Q: What does r2SCAN+rVV10 with HSE06 band edges give for an antimony-site vacancy (V(Sb)) in GaK6Na3Sb4 in P63/mmc (site 2a at 0 0 0, in the growth that favours it most) (remark: further charges may be stable)?
A: The formation energy with Fermi level at valence band top (charge +3) is 0.59 eV, the formation energy with Fermi level at valence band top (charge +2) is 0.61 eV, the formation energy with Fermi level at valence band top (charge +1) is 1.30 eV, the formation energy with Fermi level at valence band top (charge 0) is 2.65 eV and the formation energy with Fermi level at valence band top (charge -3) is 7.31 eV.

Q: What does r2SCAN+rVV10 with HSE06 band edges give for samarium incorporated on the cadmium sublattice (Sm(Cd)) in ordered CdTe0.5Se0.5 in I-42d (remark: 4f levels left out)?
A: The transition level above valence band (+1/0) is 1.45 eV and the transition level below conduction band (+1/0) is 0.01 eV.

Q: What does r2SCAN with HSE06 band edges give for a fluorine-site vacancy (V(F)) in F3KSr in Pmmn (site 2b at 0.25 0.75 0.09) (remark: By its imaginary polar vibration the perfect crystal would distort at 0 K, and these numbers are for the undistorted form)?
A: The zero phonon line (hole capture at charge 0) is 6.87 eV, the relaxation energy (hole capture at charge 0) is 1.54 eV, the mean phonon energy (hole capture at charge 0) is 27 meV, the lower bound on the Huang Rhys factor (hole capture at charge 0) is 56.4, the classical barrier to nonradiative capture (hole capture at charge 0) is 4.63 eV and the emission peak if radiative (hole capture at charge 0) is 5.33 eV.

Q: What does r2SCAN give for a vacancy of Al next to a vacancy of As in zinc-blende AlAs in F-43m (remark: v_Al can rearrange into a lower defect)?
A: The binding energy (positive if they attract) (v_Al(0) + v_As(+2) → v_Al–v_As(+2)) is 2.10 eV, the binding energy (positive if they attract) (v_Al(0) + v_As(+1) → v_Al–v_As(+1)) is 2.04 eV, the binding energy (positive if they attract) (v_Al(-1) + v_As(+1) → v_Al–v_As(0)) is 2.22 eV and the binding energy (positive if they attract) (v_Al(-3) + v_As(+1) → v_Al–v_As(-2)) is 2.41 eV.